First-principles data

crystal  symmetry  functional  energy of mixing from As2Te3 and As2S3 in the C2/m structure [meV/atom]
As4TeS5  Cm  rev-vdW-DF2  7.738